formula	system	functional	remark	result
dissociation of adsorbed BF into adsorbed B and F on Rh(211)	-	rev-vdW-DF2	this method missed its lab check	energy barrier for the surface reaction from the adsorbed initial state 1.62 eV
CH$_3$CC(a) → CH$_2$CC(a) + H(a) on the Al-terminated (110) face of Al$_3$Ti	-	r2SCAN+rVV10//rev-vdW-DF2	the same calculation in rev-vdW-DF2 missed its lab check	energy barrier for the surface reaction from the adsorbed initial state 1.32 eV
reaction SiI* → I* + Si* on Si-terminated C49-TiSi2(021) (axes a < c < b)	-	rev-vdW-DF2	this method missed its lab check; the barrier may be too low, as DFT didn't follow the whole path	energy barrier for the surface reaction from the adsorbed initial state 0.41 eV
SiCl$_2$* dissociation to SiCl* and Cl* on NiSi(010) with mixed Ni/Si termination (indexed with b < a < c)	-	RPBE//rev-vdW-DF2	the surface itself rearranges	energy barrier for the surface reaction from the adsorbed initial state 0.43 eV; TS energy vs. gas-phase reactant -1.48 eV
reaction Co(acac)* → Co* + acac* on Co(0001)	acac: acetylacetonate	optB88-vdW//rev-vdW-DF2	the same calculation in rev-vdW-DF2 missed its lab check; the saddle has no imaginary mode on a rigid slab	energy barrier for the surface reaction from the adsorbed initial state 0.52 eV
reaction Ir(cod)* → Ir* + cod* on Al/Ir-terminated IrAl(110)	cod: 1,5-cyclooctadiene	optB88-vdW//rev-vdW-DF2	the same calculation in rev-vdW-DF2 missed its lab check; a much lower path may exist; DFT didn't follow the whole path	energy barrier for the surface reaction from the adsorbed initial state 2.52 eV
the reaction AlHCl* → AlCl* + H* on Al/Rh-terminated RhAl(110)	-	rev-vdW-DF2	this method missed its lab check; a bond is so stretched that an adsorbate may be little more than its pieces	energy barrier for the surface reaction from the adsorbed initial state 0.01 eV
the reaction MoO(acac)2(OH)* → MoO2(acac)2* + H* on Mo(321)	acac: acetylacetonate	rev-vdW-DF2	this method missed its lab check	energy barrier for the surface reaction from the adsorbed initial state 0.80 eV